Calculated properties

Compound & Case & Method & Electron affinity χ [eV] \\
\hline
ordered GaTe0.5Se0.25S0.25 & isolated sheet, -2% uniaxial strain along a shortest lattice vector & LDA & 3.92 \\